{"formula": "monoclinic K2PbSnBr2Cl4", "sg": "P21/m, #11", "xc": "r2SCAN+rVV10", "modulus of rigidity [GPa]": 11, "Young's modulus [GPa]": 28}